HfSnS$_2$Te$_2$ [P3m1, No. 156] | r2SCAN+rVV10 | enthalpy of formation -0.64 eV atom⁻¹
calcium zinc germanide (CaZn$_3$Ge) [I4mm, No. 107] | PET-OMat-S (machine-learned potential) | enthalpy of formation -0.34 eV atom⁻¹
titanium platinum phosphide (TiPt$_5$P) [P4/mmm, No. 123] | r²SCAN | enthalpy of formation -0.73 eV atom⁻¹
barium strontium tin sulfide (Ba$_3$SrSn$_2$S$_8$) [C2, No. 5] | rev-vdW-DF2 | enthalpy of formation -1.58 eV atom⁻¹
strontium palladium ruthenium germanide (SrPdRuGe$_2$) [I$\bar{4}$m2, No. 119] | r2SCAN+rVV10 | enthalpy of formation -0.66 eV atom⁻¹
scandium germanide (ScGe) [Pnma, No. 62] | LDA (remark: doubtful: it includes the strain energy of another functional's geometry) | enthalpy of formation -0.91 eV atom⁻¹
Ca$_2$BN$_2$Cl [R$\bar{3}$m, No. 166] | MS-B86bl | enthalpy of formation -1.45 eV atom⁻¹
Ga$_2$SSe$_2$ [Cm, No. 8] | PBEsol | enthalpy of formation -0.59 eV atom⁻¹